r²SCAN+D4 run on monoclinic C15H7N5Se (P21, no. 4) finished: net moment = 0.00 μB/atom